* Hg2SnSiP4 (I-4, tetragonal): MS2 electron effective mass m* 0.07 m_0
* Al6TeO12 (R-3, rhombohedral): DFT-PBEsol electron effective mass m* 0.54 m_0
* C4H3Cl2NS (P2_1/c, monoclinic): rVV10 electron effective mass m* 1.74 m_0
* Ba6SnO8 (Fm-3m): DFT-r2SCAN electron effective mass m* 0.43 m_0
* ZnTe, +2.25% shear, axes [110] and [001]: GLLB-SC electron effective mass m* 0.09 m_0; vs measured: unstrained ZnTe (cubic, F-43m): electron mass = 0.122 m_e
* BePb3S4 (I-42m, tetragonal): DFT-r2SCAN electron effective mass m* 0.88 m_0
* ordered In0.5Ga0.5Se (P3m1, trigonal): DFT-r2SCAN electron effective mass m* 0.13 m_0
* C4H12Si (Pnma): r2SCAN+rVV10 electron effective mass m* 0.58 m_0
* GeO2 (Pbca, orthorhombic): DFT-r2SCAN electron effective mass m* 0.26 m_0
* LiNbO2 (P63/mmc), -1.5% uniaxial strain along [1-100]: DFT-r2SCAN electron effective mass m* 1.44 m_0
* ordered Sr0.5Ca0.5F2 (P4/mmm, tetragonal), (001)-plane biaxial strain: -1%: DFT-r2SCAN electron effective mass m* 0.58 m_0
* Sr3Ca5Ni2S12 (R32), -2.4% biaxial strain in the (11-20) plane: DFT-r2SCAN electron effective mass m* 0.55 m_0
* PbZnTe2 (R3m, rhombohedral), (0001)-plane biaxial strain: -1%: rVV10 electron effective mass m* 0.33 m_0
* AuAlSiSe4 (I-4, tetragonal): HISS electron effective mass m* 0.21 m_0
* Ga4Al3As7 (R3, rhombohedral), 4 GPa: SOGGA electron effective mass m* 0.32 m_0
* Ag2Al2S3Te (C2, monoclinic), under uniaxial strain of +1.6% in the [001] direction: DFT-HSE06 electron effective mass m* 0.22 m_0
* NaIF (I4/mmm, tetragonal): DFT-HSE06 electron effective mass m* 0.59 m_0
* Cu2AlInO4 (R-3m, rhombohedral), in the unit cell of Cu2InGaO4: DFT-PBEsol electron effective mass m* 0.63 m_0
* Nb2O5 (Pmma, orthorhombic): DFT-r2SCAN electron effective mass m* 0.56 m_0; vs measured: Nb2O5 (α): electron mass = 4 m_e (oxygen-deficient, n-type, Seebeck effect)
* anosovite-type Ta3N5, +6.75% shear, axes [001] and [010]: DFT-PBEsol electron effective mass m* 0.43 m_0
* Mg6GeO8 (Fm-3m, cubic): r2SCAN+rVV10 electron effective mass m* 0.37 m_0
* Ta4Ru2NiPdSn4 (I-4, tetragonal): DFT-PBEsol electron effective mass m* 0.63 m_0
* Li3TaO4 (Pmn2_1, orthorhombic), 7.5 GPa: DFT (LDA) electron effective mass m* 0.99 m_0
* MgCd2Zn4Te7 (R3m, rhombohedral), (0001) biaxial strain, ε∥ = +1.5%, ε⊥ = 0: DFT-r2SCAN electron effective mass m* 0.11 m_0